First-principles data

compound	system	method	remark	Bader charge of Ru (ground state) [e]	Bader charge of Ru (with the core hole, counting its charge) [e]
bare (0001)-oriented ruthenium surface	surface Ru atom (bonded to 9 Ru, and to C and Ru of the adsorbate; level with the adsorbate-free surface's top heavy atom) beside reacted Ru(EtCp)2 (rearranged), coverage 0.99 × 10¹⁴ cm⁻²	r2SCAN on r2SCAN+rVV10 geometries	other products may be lower	0.08	-0.23